DFT results

A substitutional Ir dopant (Ir_{C}) in diamond (carbon) (charge 0, spin 1/2, about C3v symmetry, nucleus: C with 4 C at 1.50 to 1.56 Å and 1 Ir at 2.50 Å, 2.5 Å from the atom with the most spin, mean of 3 alike) was studied in r²SCAN on HSE06 geometries (remark: in a test radical the isotropic part was over 25% off the all-electron value), where its isotropic ¹³C hyperfine coupling a equals -15.2 MHz and its axial ¹³C hyperfine coupling b (A∥ = a + 2b) equals 0.63 MHz.

Within HSE06, Hf on La's site next to Zr on La's site in hexagonal La2O3 (space group P-3m1) (charge +1, spin 1/2, about Cs symmetry, nucleus: Hf with 6 O at 2.12 to 2.14 Å, part of the defect, 4.0 Å from the atom with the most spin) (remark: this charge is never the stable one; the isotropic part lacks core polarization) is found to have a principal ¹⁷⁷Hf hyperfine value (smallest in size) of 17.1 MHz, a principal ¹⁷⁷Hf hyperfine value (middle in size) of 17.3 MHz and a principal ¹⁷⁷Hf hyperfine value (largest in size) of 18.9 MHz.